DFT results

NiPtSi [F-43m, #216], at a pressure of 5 GPa / PBEsol / lattice constant a: 5.501 Å / density: 11.25 g/cm³ / mean distance to the nearest neighbour: 2.382 Å / shortest distance from Si to its first shell of neighbours: 2.382 Å / longest distance from Si to its first shell of neighbours: 2.382 Å / change in volume: -2.387 %